Calculated properties

Q: What does DFT (r2SCAN) give for Li3Ti3Ir3Sn2Si (Imm2)?
A: The mean atomic volume is 14.7 Å³/atom.

Q: What does PET-OMAD-S+D3(BJ) (machine-learned potential) give for Cu4K4S3Se (#44) ((010) biaxial strain, ε = -1.2%)?
A: The mean atomic volume is 20.0 Å³/atom.